DFT results

Task: estimate the SevenNet-l3i5 (machine-learned potential) result for ScGaO3 (scandium gallium oxide) (C2/c, no. 15) (remark: without LO-TO splitting).
Answer: highest Γ-point phonon frequency 692 1/cm

Q: What does rVV10 give for C20H12As4S4 (C2/c, no. 15)?
A: The ΔH_f is 0.0 eV/atom.

Q: What does r2SCAN meta-GGA give for AlCoAg14 intermetallic (Cmmm, no. 65)?
A: The calculated band gap is 0.0 eV.

Task: estimate the HSE06@PBE result for Hf2GeSiO8 (I-4, no. 82) (+1.5% biaxial strain in the (001) plane, other dimensions held).
Answer: calculated smallest valence-to-conduction band gap at the same k-point 6.467 eV